{"formula": "Ca3W2P6", "sg": "I4/mmm", "xc": "LAK", "density of states N(E) averaged over approximately EF ± 0.4 eV [states/eV per atom]": 0.463}
{"formula": "SnSi13", "sg": "R3m", "case": "lattice fixed to that of GeSi13", "xc": "LDA", "density of states N(E) averaged over approximately EF ± 0.4 eV [states/eV per atom]": 0.082}